Relaxed structures from a DFT study of the reaction SiH3Cl* → SiH3* + Cl* on Ru/Si-terminated CsCl-type RuSi(110) precovered with 6.2 CO per nm²

They can include metastable forms and reference structures, such as a clean host or a free molecule. Learned potentials proposed many of the starting structures, and made any amorphous part.

A slab (C6O6Ru32Si32), relaxed in rev-vdW-DF2 with the first 32 atoms held:
76
Lattice="10.1525 0 0 -3.3842 9.5719 0 0 0 22.5" pbc="T T F"
Ru 0.846 1.196 6
Si 3.384 1.196 6
Ru 5.922 1.196 6
Si 8.46 1.196 6
Si 0 3.59 6
Ru 2.538 3.59 6
Si 5.076 3.59 6
Ru 7.614 3.59 6
Ru -0.846 5.982 6
Si 1.692 5.982 6
Ru 4.23 5.982 6
Si 6.768 5.982 6
Si -1.692 8.375 6
Ru 0.846 8.375 6
Si 3.384 8.375 6
Ru 5.922 8.375 6
Si 0 0 8.072
Ru 2.538 0 8.072
Si 5.076 0 8.072
Ru 7.614 0 8.072
Ru -0.846 2.393 8.072
Si 1.692 2.393 8.072
Ru 4.23 2.393 8.072
Si 6.768 2.393 8.072
Si -1.692 4.786 8.072
Ru 0.846 4.786 8.072
Si 3.384 4.786 8.072
Ru 5.922 4.786 8.072
Ru -2.538 7.179 8.072
Si 0 7.179 8.072
Ru 2.538 7.179 8.072
Si 5.076 7.179 8.072
Ru 5.875 1.231 10.117
Ru 4.279 5.95 10.118
Ru 5.997 8.326 10.135
Ru 0.772 8.427 10.135
Si 3.384 8.375 10.133
Ru 0.817 1.214 10.167
Si 3.379 1.204 10.167
Si 8.435 1.166 10.159
Si 0 3.589 10.162
Ru 2.534 3.593 10.174
Si 5.077 3.591 10.159
Ru 7.62 3.587 10.175
Ru -0.815 5.966 10.167
Si 1.717 6.012 10.159
Si 6.775 5.978 10.167
Si -1.691 8.376 10.157
Ru 2.529 7.234 12.074
Ru 4.237 9.514 12.074
Si 6.755 2.305 12.197
Si 1.655 2.393 12.197
Si -1.654 4.787 12.196
Si 3.399 4.871 12.197
Si 0.044 7.192 12.2
Si 6.724 9.558 12.199
Ru 2.476 0.051 12.316
Ru 4.273 2.371 12.303
Ru 9.243 2.406 12.348
Ru 0.909 4.769 12.348
Ru 5.885 4.816 12.303
Ru -2.471 7.135 12.316
Si 5.026 7.179 12.317
Si 1.74 9.571 12.315
C 9.257 2.236 14.236
C 3.997 2.593 14.178
C 6.172 4.585 14.176
C 0.9 4.937 14.236
C 7.542 7.214 14.213
C -0.771 9.543 14.214
O 3.815 2.747 15.307
O 6.367 4.425 15.302
O 9.26 2.128 15.385
O 0.902 5.042 15.386
O 7.445 7.263 15.361
O -0.676 9.494 15.362
